Computed values

| compound | case | theory | remark | change in ideal work of separation per segregant atom, Rice-Wang thermodynamic model, segregant at its most favourable site on either fracture surface (negative if embrittling) [eV] |
|---|---|---|---|---|
| Cr at the [1$\bar{1}$0] Σ19 (116) symmetric tilt grain boundary in bcc Mo | 1 solute atom per 0.61 nm² | RPBE | only its sign in r2SCAN was checked against measurements | 0.37 |